bixbyite In₂O₃, copper-for-indium substitution, In sublattice position coordinated by 6 O atoms, mean separation 2.18 Å, total spin magnetization 3 μB (charge state +1), 2 μB (charge state 0) by DFT-HSE06 (remark: the spin is unsure; the host itself traps this carrier about as well) -> ε(+1/0) − Ev 0.31 eV, Ec − ε(+1/0) 2.29 eV